Computed values

Calculations on CH₃OH_ads → CH₃O_ads + H_ads on aluminum-terminated theta-phase CuAl₂(001) with rev-vdW-DF2 (remark: this method missed its lab check) yield an activation energy from the adsorbed reactant of 0.31 eV and a saddle-point energy with respect to the gaseous reactant of -0.49 eV.

Calculations on the reaction Rh(C2H4)2(Cp)* → Rh(C2H4)2* + (Cp)* on Rh(111) precovered with 12.7 H per nm² (cell cross-section 1.57 nm^2) with rev-vdW-DF2 (remark: this method missed its lab check on clean surfaces' barriers; DFT didn't follow the whole path; the saddle is mainly another motion than the bond's breaking) yield an activation energy from the adsorbed reactant of 0.48 eV.

With r2SCAN+rVV10//rev-vdW-DF2, we obtain for the reaction IrO(hfac)* → Ir(hfac)* + O* on Ir(211) (hfac: hexafluoroacetylacetonate) (remark: the same calculation in rev-vdW-DF2 missed its lab check) an activation energy from the adsorbed reactant of 0.64 eV.

With r2SCAN+rVV10//rev-vdW-DF2, we obtain for H abstraction from HCOOH* to give HCOO* and H* on Mo(110) bearing 1.7 PhEt per nm² (1.75 nm² cell, PhEt: ethylbenzene) (remark: the same calculation in rev-vdW-DF2 missed its lab check on clean surfaces' barriers; the search may have missed a lower arrangement of the layer) an activation energy from the adsorbed reactant of 0.55 eV and a reverse activation barrier from the separately adsorbed products of 1.89 eV.

With RPBE//rev-vdW-DF2, we obtain for the loss of one F atom from adsorbed AlHF to the W(110) surface, leaving AlH* and F* an activation energy from the adsorbed reactant of 1.38 eV.

Calculations on the loss of one H atom from adsorbed CH₃C(O)₂CHC(CH)O to the Ru(10-15) surface, leaving CH₃C(O)₂CC(CH)O* and H* with r2SCAN+rVV10//rev-vdW-DF2 (remark: the same calculation in rev-vdW-DF2 missed its lab check) yield an activation energy from the adsorbed reactant of 0.52 eV.

With r2SCAN+rVV10//rev-vdW-DF2, we obtain for CH₂CN* → CH₂* + CN* on Ni-terminated δ-Ni₂Si(100) (b < a < c) (remark: the same calculation in rev-vdW-DF2 missed its lab check) an activation energy from the adsorbed reactant of 1.00 eV.

Calculations on cyclo[CH₂CH₂CH₂CH₂CHCH]* → cyclo[CH₂CH₂CH₂CHCHCH]* + H* on Cu(111) with RPBE//rev-vdW-DF2 (remark: the reactant is unbound in this method, so this means little) yield an activation energy from the adsorbed reactant of 1.45 eV.

Calculations on SiClCH₃* → CH₃* + SiCl* on Si-terminated NiSi₂(111) with rev-vdW-DF2 (remark: this method missed its lab check) yield an activation energy from the adsorbed reactant of 1.30 eV.

Calculations on SiF₃N(CH₃)₂(ads) → SiF₂N(CH₃)₂(ads) + F(ads) on Si-terminated C54-phase TiSi₂(111) with r2SCAN+rVV10//rev-vdW-DF2 (remark: the same calculation in rev-vdW-DF2 missed its lab check; the saddle is mainly another motion than the bond's breaking) yield an activation energy from the adsorbed reactant of 0.84 eV and a saddle-point energy with respect to the gaseous reactant of 0.29 eV.

Calculations on the conversion of Ru(CH₃C(CH₂)C(CH₂)CH₂) to Ru plus CH₃C(CH₂)C(CH₂)CH₂ (all adsorbed) on a RuAl(100) slab terminated by Al atoms with r2SCAN+rVV10//rev-vdW-DF2 (remark: the same calculation in rev-vdW-DF2 missed its lab check; DFT didn't follow the whole path) yield an activation energy from the adsorbed reactant of 1.46 eV.

With optB88-vdW//rev-vdW-DF2, we obtain for surface decomposition of SiClCH₂CHCH₂* to SiCH₂CHCH₂* + Cl* on the Si termination of CoSi₂(111) (remark: the same calculation in rev-vdW-DF2 missed its lab check; the saddle has no imaginary mode on a rigid slab) an activation energy from the adsorbed reactant of 0.84 eV.